Simulation summary

* La6Sn2NO (Fm-3m, cubic): r2SCAN+SOC density of states within about 0.4 eV of the Fermi level 0.748 states/eV per atom
* CaNi3CuB (P6/mmm, hexagonal), Zn substitutional on Cu (Zn(Cu)), 1 in 6: GGA-PBEsol density of states within about 0.4 eV of the Fermi level 0.380 states/eV per atom
* TiCo2Al2 (I4/mmm, tetragonal), neutral Al antisite on the Co site (Al(Co)), 25-atom cell: GGA-PBEsol density of states within about 0.4 eV of the Fermi level 0.898 states/eV per atom, spin polarisation near the Fermi level -22.86 %, net spin moment of the cell 9.478 μB, largest spin moment on one atom 1.237 μB
* ScRh6Ga5 (C2/m), neutral Sc-on-Rh antisite (next to 7 Ga, 6 Rh and 1 Sc), 36-atom cell: TASK density of states within about 0.4 eV of the Fermi level 0.352 states/eV per atom
* gamma-TiAl (P4/mmm, tetragonal), As substitutional on Al (As(Al)), 6.25% As: vdW-DF-C09 density of states within about 0.4 eV of the Fermi level 0.841 states/eV per atom
* NbW3Se5Te3 (P3m1, trigonal), Br substitutional on Se (Br(Se)) (site 3 of 5), 1 in 15: HSE density of states within about 0.4 eV of the Fermi level 0.327 states/eV per atom
* Ti2Ni (Fd-3m), Ag substituting for Ti (6-fold site), 1 in 16: r2SCAN+rVV10 density of states within about 0.4 eV of the Fermi level 1.231 states/eV per atom
* HfTa4Nb2C7 (P-1, triclinic), neutral Hf antisite on the Nb site (Hf(Nb)), 28-atom cell: GGA-PBEsol density of states within about 0.4 eV of the Fermi level 0.293 states/eV per atom
* Au5CuBi (P4/mmm), Ge substituting for Bi, 1 in 4: r2SCAN+SOC density of states within about 0.4 eV of the Fermi level 0.348 states/eV per atom
* Mg6RhAg (C2/m, monoclinic): HISS density of states within about 0.4 eV of the Fermi level 0.270 states/eV per atom
* Ti2PdAl8 (P4/mmm): HSE density of states within about 0.4 eV of the Fermi level 0.371 states/eV per atom
* Pt: HSE density of states within about 0.4 eV of the Fermi level 1.239 states/eV per atom